Simulation summary

crystal	symmetry	case	method	remark	result
interstitial H₂ molecule in amorphous In-Ga-Zn oxide (In:Ga:Zn = 4:2:3)	-	mean over sites beside voids	DD-PBE0 + transition-state theory with r2SCAN prefactors	a learned potential made the glass; not checked against measurements	log10 rate constant (s⁻¹) for the lowest-barrier conversion of H₂ into one metal-bound H and a hydroxyl, q = 0, T = 100 °C 7.0; log10 rate constant (s⁻¹) for the lowest-barrier conversion of H₂ into one metal-bound H and a hydroxyl, q = 0, T = 250 °C 8.5; log10 rate constant (s⁻¹) for the lowest-barrier conversion of H₂ into one metal-bound H and a hydroxyl, q = 0, T = 400 °C 9.4
amorphous HfO₂ film surface carrying 6.7 fluorine atoms per nm²	-	ligand transfer F* + SiCl4 → Cl* + SiFCl3, which hands Cl to a top Hf atom (originally bonded to 5 F and 1 O), 1.19 nm² cell	rev-vdW-DF2//r2SCAN+rVV10	r2SCAN+rVV10 missed its lab check on barriers; one patch of a glass that a learned potential made; the surface is metastable, as it has a lower form	energy barrier from the adsorbed state 0.79 eV; energy of the TS referenced to the separated reactants 0.30 eV; E_TS − E_products(ads) 0.68 eV; effective barrier including desorption, defined as the largest rise from any state to a later state 0.79 eV
o-Hf₀.₂₅Zr₀.₇₅O₂ (Pca2₁, polar) with 4.69% of O sites vacant and uncompensated	-	stress-free, one quasi-random Zr24Hf8O61 cell, uniform polarization reversal through the tetragonal structure	DFT (r2SCAN)	the same calculation in r2SCAN+rVV10 missed its lab check; real films switch at far lower fields	E_c,int from the path's maximum slope, forward direction 12.4 MV/cm; ideal coercive field from the steepest point of the switching energy profile, backward 12.4 MV/cm
Al(CH₃)₃Cl* + Rh(PF₃)₂* → Rh(CH₃)(PF₃)₂* + Al(CH₃)₂Cl* on Rh(111)	-	-	r2SCAN+rVV10//rev-vdW-DF2	this method puts whole depositions too far uphill; a pose with a barely broken bond is lower; the slab's lower magnetic state isn't used	reaction energy E_rxn, non-interacting separate adsorbates -1.54 eV
wurtzite Ga₀.₇₅Sc₀.₂₅N with 16.7% B on the cation sublattice	-	stress-free, one quasi-random Ga28Sc12B8N48 cell, lowest unconstrained path found for polarization reversal in 48 formula units	HSE06 on r2SCAN+rVV10 geometries	-	calculated band-gap energy (at the transition state) 3.55 eV
interstitial H atom near the interface of Al₂O₃ with Al₀.₂₅Ga₀.₇₅N(0001)	-	5.0 Å into the amorphous Al2O3 from interface 1, the Ga face, (0001), of Al0.25Ga0.75N against Al2O3, bonded to 1 O at charge +1, bonded to 2 Al at charge -1	hybrid DFT (HSE06)	one site in one model; one charge is only metastable; the H stays a proton, with its electrons on the stack's own atoms; this method missed its lab check	energy of the +1/0 transition level relative to the valence-band edge of Al₀.₂₅Ga₀.₇₅N 4.72 eV; (+1/0) charge transition level below the CBM of Al₀.₂₅Ga₀.₇₅N -1.00 eV; (+1/0) charge transition level above the VBM of amorphous Al₂O₃ 5.34 eV; E_C − E_t (+1/0, a-Al₂O₃) 0.10 eV
pristine GaAs(001) c(4×4)β	-	reaction H2S(g) → SH* + H* (dissociative adsorption) at the two atoms of one dimer (bare As and bare As), the dimer is the middle one of its block, 1.28 nm² cell	r2SCAN+rVV10	-	new S-As bond length in the product 2.35 Å; new H-As bond length in the product 1.51 Å
Y,Sc-codoped polar orthorhombic (Pca2_1) ZrO₂ with Y on 3.12% and Sc on 3.12% of the cation sites and compensating vacancies on 1.56% of the O sites	-	stress-free, one quasi-random Zr30YScO63 cell	r2SCAN+rVV10	-	effective coordination number of O 3.4; average bond length of O 2.145 Å
monoclinic ZrO2	P21/c	interstitial N, in its lowest form at each charge	DFT (r2SCAN)	the supercell may bias an open shell's anisotropy; not checked against measurements	lowest principal elastic dipole moment at charge +2 and E_F = E_v (positive sign: defect expands the lattice) 2.7 eV; middle eigenvalue of the elastic dipole tensor, charge state +2, E_F at the valence band maximum (positive for lattice expansion) 6.4 eV; P_1 in the +2 charge state for E_F = E_v (elastic dipole principal values ordered P_1 ≥ P_2 ≥ P_3, positive for dilatation of the crystal) 11.0 eV
amorphous ternary oxide containing gallium and zinc in a mole ratio of 1 to 2	-	Ga atom (neighbours O at 1.83, 1.85, 1.87 and 1.87 Å; nearest metal Zn at 2.82 Å; 4.46 Å from the defect) at an O vacancy (charge +1; the missing O was bonded to 1 Ga and 3 Zn; nearest metals Ga at 1.6 Å, Zn at 2.0 Å, Zn at 2.2 Å, Zn at 2.3 Å and Zn at 3.2 Å)	DFT (r2SCAN)	a learned potential made the glass; this form is never the stable one in HSE06	l = 0 component of the spin population in the atom's PAW augmentation sphere 0.004 electrons; p-orbital spin population in the atom's PAW sphere 0.004 electrons; atomic d spin population ρ_d within the PAW radius 0.001 electrons
gaseous ScBr	-	name: scandium monobromide	ωB97M-V//ωB97X-D3(BJ)	a ground state's spin is unsure	energy change of the cation on relaxation from the neutral geometry -0.06 eV; anion energy change on optimisation from the neutral molecule's geometry -0.06 eV
4H-silicon carbide	-	indium at the carbon position, 4H polytype, hexagonal (h) C site, charge +1, 2 unpaired electrons, no free-carrier scattering, 1e20 defects/cm³, averaged over directions	HSE06 (partly with r2SCAN force constants) + T-matrix and Boltzmann transport	the same calculation in r2SCAN missed its lab check on dopants that give free carriers; leaves out scattering by the defect's spin or reorientation; from a small supercell, whose images affect the defect strongly	LTC at room temperature with the defect modelled solely by its mass difference ΔM 167 W m⁻¹ K⁻¹
tetragonal (P42/nmc) phase of HfO₂ doped with Y on 6.25% of cation sites, with 1.56% of the O sites vacant for charge compensation	-	clamped to the polar phase's (111) plane at -2% biaxial strain, in its own lowest orientation, one quasi-random Hf30Y2O63 cell	DFT-LDA	not checked against measurements; the tetragonal cell is distorted, and is tetragonal only on average	shortest pseudocubic lattice parameter 5.006 Å; b_pc (a_pc ≤ b_pc ≤ c_pc) 5.018 Å; longest pseudocubic lattice parameter 5.110 Å
Si₀.₅Ge₀.₅(100)(2×1) at 1 ML Cl coverage (one Cl on each dimer atom)	-	reaction B2H6 → B2H5* + H*, 1.22 nm² cell	ωB97M-V//r2SCAN+rVV10	not checked against measurements; one random arrangement of the alloy	ΔE_rxn (separated reactants → adsorbed products) 0.56 eV
coincidence interface of Ir(111) with N-terminated WC-type TaN(0001)	-	matched at 16:13 surface cells, rotated by 13.9°, TaN strained by 2.7% and 2.7%	r2SCAN+rVV10	the same calculation in r2SCAN missed its lab check; an idealized interface; its electronic or magnetic state is unsure; the parted face is only metastable	work of adhesion, W_ad 2.98 J/m^2
SiH(CH3)3 adsorbed on Ir(111) precovered with 7.8 CH3 per nm²	-	1.03 nm² cell	rev-vdW-DF2	this method missed its lab check on clean surfaces; it may split as it lands	change in adsorbate binding energy from the clean surface (positive = weakened, negative = strengthened) 0.13 eV
CCHCHCO(ads) → CHCHC(ads) + CO(ads) on Ru(10-11)	-	-	optB88-vdW//rev-vdW-DF2	the same calculation in rev-vdW-DF2 missed its lab check	intrinsic activation energy of the surface step, from the adsorbed reactant 0.84 eV
tantalum disilicide	P6₂22	interstitial boron	RPBE	not checked against measurements	E_f − E_f,min for B sites, Ta-rich limit bounded by zero native defect formation energy 1.30 eV; E_f − E_f,min for B sites, Si-rich limit bounded by zero native defect formation energy 0.00 eV; E_f − E_f,min for B sites at mid-range chemical potentials 0.36 eV
Si₂₈B₂₄N₅₄C₈H₁₀ model of amorphous SiBCN with 8 at.% hydrogen	-	reaction B-N + HF → B-F + H-N of one molecule with one B-N bond, at one 1.45 Å bond picked for a low transition state and for a low product, with the attacked B bonded to 3 N, and the leaving N to 1 H and 2 B at angles of 104° and 118° to the bond	PBE0-D3(BJ) on r2SCAN+rVV10 geometries	the glass is a bond-switching model; this glass's gap and easiest reactions may be those of defects	calculated zone-centre energy gap of the cell prior to the molecule's arrival 4.09 eV; calculated E_g (supercell, Γ, pre-reaction complex) 4.10 eV
amorphous Al₂O₃ at a coverage of 7.2 OH/nm² after conversion of one O-H* site to O-Ru(EtCp)* by Ru(EtCp)₂ with release of EtCpH	-	reaction Ru(EtCp)* + H2 → RuH(EtCp)* + H* (with that H on an atom that held the fragment), 1.11 nm² cell	HSE06-D3(BJ)//r2SCAN+rVV10	not checked against measurements; one patch of a glass that a learned potential made; the slab has a lower form	transition-state energy referenced to the reactants at infinite separation 0.69 eV; ΔE_rxn (separated reactants → adsorbed products) -0.01 eV
SiOCH model surface of methylated a-SiO₂ (2.8 Si-CH₃/nm², 1.4 OH/nm²)	-	reaction C2H3O2* + NH3 → AcOH + NH2* at a full inhibitor layer of acetic acid (bound by AcOH + OH* → C2H3O2* + H2O; 0.7 per nm²), 1.45 nm² cell, gas at 10 Pa	transition-state theory on ωB97M-V//r2SCAN+rVV10	r2SCAN+rVV10 missed its lab check on layers' densities and losses; one patch of a glass that a learned potential made; the slab may have a lower form	log10 of the net rate per site in s⁻¹ at 150 °C, ignoring competing reactions -5.1; log10 of the net rate per site in s⁻¹ at 250 °C, ignoring competing reactions -4.1; log10 of the net rate per site in s⁻¹ at 350 °C, ignoring competing reactions -3.4; log10 of the net rate per site in s⁻¹ at 450 °C, ignoring competing reactions -2.9
W	Im-3m	Ta on W's site at the top of the slip by 1/2[11-1] on (112)	PBEsol on r2SCAN geometries	not checked against measurements	ΔE_seg (site adjacent to the fault plane, nearest position, negative = segregation favored) 0.068 eV
GaN(0001), with three F for every four top Ga atoms	-	band of the Ga-F stretch of F bonded to Ga (3 modes per cell), 1.0 nm² cell	r2SCAN+rVV10	the slab has an unscreened polarization field	intensity-weighted average harmonic wavenumber 658 cm^-1
tetragonal (P42/nmc) phase of HfO₂ doped with In on 6.25% of cation sites, with 1.56% of the O sites vacant for charge compensation	-	clamped to the polar phase's (001) plane at 0% biaxial strain, in its own lowest orientation, one quasi-random Hf30In2O63 cell	DFT (PBEsol)	not checked against measurements; the tetragonal cell is distorted, and is tetragonal only on average	calculated band-gap energy (counting any defect levels) 3.54 eV
initially unpassivated molybdenum (100) surface with fluorine adsorbed to an areal density of 20.2 atoms/nm²	-	0.79 nm² cell	r2SCAN+rVV10	a rebuilt layer, which a real surface needn't reach; r2SCAN+rVV10's magnetism here may be an artefact	mean q_Bader(Mo) before modification, lifted surface Mo bonded to 6 added F atoms -0.10 e; mean Bader charge of lifted surface Mo bonded to 6 F from the added atoms, after modification 2.82 e
bare TiN(100)	-	reaction ZrCl4 → ZrCl3* + Cl* at a full inhibitor layer of butanethiol (bound by BuSH → C4H9S* + ½ H2; 5.6 per nm²), less one molecule per cell,, 1.78 nm² cell, gas at 10 Pa	transition-state theory on rev-vdW-DF2//r2SCAN+rVV10	not checked against measurements; an unconfirmed saddle; its electronic state is in doubt; the inhibitors move aside, over an unknown barrier; the reference layer relaxed to a lower form; with estimated vibrations	log10 of the first-order rate constant for reaction of the adsorbed species, in s⁻¹, at 250 °C -1.8
diamond cubic Si	Fd-3m	Pt on Si's site next to interstitial F, charge 0, spin 1/2, about Cs symmetry	PBEsol on HSE06 geometries	not a gapped ground state in this method; sensitive to the k-mesh	net unpaired spin on all fluorine atoms combined 0.01 electrons; net unpaired spin on all platinum atoms combined 0.13 electrons; net unpaired spin on all silicon atoms combined 0.86 electrons
model native oxide of Mo: a-MoO₃, 4.1 OH nm⁻²	-	full inhibitor layer of butylphosphonic acid (bound by BuPO3H2 + OH* → PC4H10O3* + H2O), 1.46 nm² cell, 3.4 molecules per nm²	optB88-vdW//r2SCAN+rVV10	r2SCAN+rVV10 missed its lab check on layers' densities and losses; one patch of a glass that a learned potential made; sensitive to the site; some protons have moved	mean reaction energy per molecule -0.93 eV; reaction energy for returning the most weakly bound molecule to the layer -0.99 eV
Σ9 (552)/(-1-12)[1-10] asymmetric tilt grain boundary in CsCl-type RuAl	-	-	r2SCAN + Landauer transport	this method missed its lab check on pure metals' clean boundaries	spin-up resistance-area product 2.91 fΩ m²; AR_↓ 2.85 fΩ m²
Ti₂AlC	P6₃/mmc	interstitial oxygen, most stable site, O next to 3 Al and 2 Ti, O taken from H2O with release of H2	r2SCAN+rVV10 on rescaled r2SCAN geometries	not checked against measurements	solution energy without ZPE correction -1.68 eV; ΔE_sol (with r2SCAN ZPE correction) -1.91 eV
gaseous ReS2	-	name: rhenium disulfide	binary-encounter-Bethe (BEB) theory on Hartree-Fock orbitals with an ωB97M-V threshold	not checked against measurements; Hartree-Fock's electronic state may differ from DFT's	total ionization cross section at an incident electron energy of 10 eV 0.218 Å²; total ionization cross section at an incident electron energy of 12 eV 0.930 Å²; total ionization cross section at an incident electron energy of 15 eV 2.74 Å²; total ionization cross section at an incident electron energy of 20 eV 5.73 Å²; total ionization cross section at an incident electron energy of 30 eV 9.20 Å²; total ionization cross section at an incident electron energy of 50 eV 11.5 Å²
Si–O bond cleavage in Si(OH)₂F-OSiH₃ (a cluster model of SiO₂) by HF in aqueous solution	-	no further explicit waters, etchant at 1 mol/L, associative path	ωB97M-V/C-PCM//B3LYP-D4	this method missed its lab check	Gibbs free energy of the reactant complex relative to the separated reactants at 25 °C 10.7 kJ/mol; first transition-state free energy with respect to infinitely separated reactants (silicon–fluorine bond formation and hydrogen transfer, 25 °C) 96.9 kJ/mol; Gibbs free energy at 25 °C of adduct intermediate Int1 referenced to the infinitely separated reactants 7.6 kJ/mol; free energy of the hydrogen-transfer transition state TS2 with respect to the isolated reactants at 25 °C 97.3 kJ/mol; ΔG(separated reactants → adduct Int2) at 25 °C 24.6 kJ/mol; Gibbs free energy of the product complex relative to the separated reactants at 25 °C 1.2 kJ/mol